Computed values

zirconium cobalt hydride (space group Cmcm) | DFT (r2SCAN) | site magnetic moment (max.): 1.17 Bohr magnetons | μ_0M: 0.00 T | magnitude of the spin polarisation P at the Fermi energy: 0.00 % | energy advantage of parallel spin alignment over the best alternative arrangement: -58 meV per magnetic atom
antiperovskite PbSr3N | DFT (r2SCAN) | site magnetic moment (max.): 0.24 Bohr magnetons | μ_0M: 0.04 T | magnitude of the spin polarisation P at the Fermi energy: 44 % | energy advantage of parallel spin alignment over the best alternative arrangement: 7 meV per magnetic atom